DFT results

At the r2SCAN+rVV10 level, VCl3·6H2O (R-3c, no. 167) shows a volume per atom of 10.9 A^3/atom.
According to r2SCAN meta-GGA, Bi4O3(BO3)2 (P21/c) has a net spin moment of 0.00 Bohr magnetons per atom.
According to r2SCAN meta-GGA, Bi2 Li1 Pd2 (Immm, no. 71) has a ΔE_f of -0.35 eV per atom.
According to r2SCAN meta-GGA, a dilute Mn solute in YZr5N4 (C2/m) has a solution enthalpy ΔH_sol of manganese of 1.50 eV, a Mn dissolution enthalpy under solute-saturated conditions of 1.64 eV and a Mn impurity relaxation volume Ω_rel of -4.3 Å3.